MoWRu6Ge8 (R3) by DFT-r2SCAN => formation energy -0.2 eV/atom
Ba2Se3 (P-1), (010) surface, 19.6-Å-thick slab by DFT-HSE06 => mean distance to the nearest neighbour 2.870 Å, distance between the film's outermost nuclei 18.35 Å, shortest distance between two atoms 2.430 Å
Rh5Al (Cmmm) by BEEF-vdW => density of states within about 0.2 eV of the Fermi level 1.160 states/eV per atom
La2Pt4CuSi3 (C222), Ge_Si (5-fold site), 1/9 substitution by rev-vdW-DF2 (remark: doubtful: it includes the strain energy of another functional's geometry) => substitution energy 0.4 eV
La3NiCu3 (C2/m), (100) surface, 10.0-Å-thick slab by vdW-DF (remark: doubtful: it includes the strain energy of another functional's geometry) => surface energy 1.2 J/m2
manganese disilicide (MnSi2) (I4/mmm) by PBEsol+SOC => density of states within about 0.4 eV of the Fermi level 0.348 states/eV per atom, largest spin moment on one atom 0.994 μB, largest orbital moment on one atom, in size 0.002 μB
ScIn2N3 (Immm), (010) surface, 9.3-Å-thick slab by SCAN+rVV10 => ionization potential 4.3 eV
Zr3IrGa5 (P-62m), (10-10) surface, 17.2-Å-thick slab by DFT-r2SCAN => surface energy 1.5 J/m2
Hf2AlSi2 (Immm), (100) surface, 3.8-Å-thick slab by DFT-PBEsol (remark: doubtful: the cells may differ in a second way, such as a distortion that only some of them made, so their differences needn't come from the stated change) => work function 4.5 eV
NbTi2SnS8 (C2), Zr_Ti (site 1 of 2), 1/8 substitution by rVV10 => substitution energy -0.7 eV
AgGeTaO5 (C2/c), V_Ag (q = 0), simulation box of 32 atoms by r2SCAN+rVV10 => net spin moment of the cell 1 μB, largest spin moment on one atom 0.202 μB
Al2TeSe (P3m1), Zn_Al (site 2 of 4), 1/16 substitution by HSE06+D3(BJ) (remark: doubtful: it includes the strain energy of another functional's geometry) => substitution energy 0.9 eV
CuPbAsO4 (P-1), (001) surface, 15.0 Å film by WC (remark: doubtful: it includes the strain energy of another functional's geometry) => surface energy 0.7 J/m2
MgCd2S2Te (P3m1) by DFT (LDA) (remark: doubtful: it includes the strain energy of another functional's geometry) => formation energy -0.8 eV/atom
NbVMnSe4 (P1), Cl_Se (next to 1 Mn, 1 Nb and 2 V), 1/16 substitution by DFT-PBEsol => substitution energy -0.1 eV
Nb3Ni (Pm-3n), Pt_Ni, 1/8 substitution by DFT-PBEsol => density of states within about 0.4 eV of the Fermi level 1.122 states/eV per atom